With PBEsol, we obtain for tetragonal CeIr₂P₂(100) surface (#129) (d_slab = 8.2 Å) a nearest-neighbor distance averaged over all atoms of 2.458 Å, a film thickness (nucleus to nucleus) of 6.639 Å and a minimum distance between any two atoms of 2.290 Å.
Calculations on Sb substituting for Si (Sb_Si) (site 3 of 3) in monoclinic silicon(IV) oxide (#5) (on 1 of 8 sublattice sites) with r²SCAN0 yield a theoretical energy separation between the highest filled and lowest empty states of 3.173 eV, a net spin magnetisation per cell of 1 μ_B and a maximum atom-resolved spin moment of 0.219 μ_B.